NaLiS (F-43m) by DFT-PBEsol -> S-wave velocity of the polycrystalline material 2.786 km s⁻¹, Θ$_D$ (elastic) 345.9 K
TaTi$_2$B$_6$ (R-3m) by DFT-PBE -> S-wave velocity of the polycrystalline material 5.866 km s⁻¹, Θ$_D$ (elastic) 929.6 K
Mg2TiSiO6 (R3) by rigid-ion Morse (force field) -> S-wave velocity of the polycrystalline material 4.624 km s⁻¹, Θ$_D$ (elastic) 716.6 K
Ba$_3$SrS$_4$ (Pm-3m) by DFT-PBEsol -> S-wave velocity of the polycrystalline material 2.549 km s⁻¹, Θ$_D$ (elastic) 269.2 K
InGaN$_2$ (P3m1), -2% biaxial strain in the (0001) plane by DFT-PBEsol -> S-wave velocity of the polycrystalline material 3.252 km s⁻¹, Θ$_D$ (elastic) 461.3 K
GaBAs$_2$ (P-4m2), -3.6% uniaxial strain along [110] by DFT-PBEsol -> S-wave velocity of the polycrystalline material 3.469 km s⁻¹, Θ$_D$ (elastic) 440.2 K
CsRb$_3$Br$_4$ (Pm-3m) by DFT-PBE -> S-wave velocity of the polycrystalline material 1.352 km s⁻¹, Θ$_D$ (elastic) 125.8 K
AgRh$_3$ (Pm-3m) by DFT-PBE -> S-wave velocity of the polycrystalline material 2.656 km s⁻¹, Θ$_D$ (elastic) 359.1 K